[r²SCAN] Ba3Ru2OsO9 (space group R-3m): mean Bader basin volume (Ba) = 22.3 Å³, mean Bader basin volume (Ru) = 10.7 Å³, mean Bader basin volume (Os) = 10.4 Å³, mean Bader basin volume (O) = 12.3 Å³
[r²SCAN] SrCaSn(PO4)2 (space group P21/m): hole density of states mass = 17 m_e, effective density of valence states at 300 K = 1.8e+21 per cm³, distance to the next valence band = 0.00 eV
[r²SCAN] TiRh6Al5 (space group Cmmm): permittivity at 633 nm (ε1) = 7.0, permittivity at 633 nm (ε2) = 14
[r2SCAN+rVV10] TlPaOBr4 (space group C2/m): energy of formation = -1.92 eV/atom
[r²SCAN] TaCu (space group Pmmn): colour CIELAB (L*) = 78, colour CIELAB (a*) = 3, colour CIELAB (b*) = -3, colour CIELAB (C*) = 4
[r²SCAN] Ti3InAl2 (space group P4/mmm): bulk modulus = 116 GPa
[r2SCAN+rVV10] AgSb6Te10 (space group R-3m): unscreened plasma energy of free electrons = 1.51 eV, least unscreened plasma energy over polarisations = 0.83 eV, lowest plasmon = 16.35 eV, sunlight absorbed by an opaque piece = 37 %, daylight through a 10 nm film = 9 %, width of hyperbolic range = 0.00 eV
[r²SCAN] Ir2Si3 (space group P63/mmc): colour CIELAB (L*) = 72, colour CIELAB (a*) = -3, colour CIELAB (b*) = 3, colour CIELAB (C*) = 4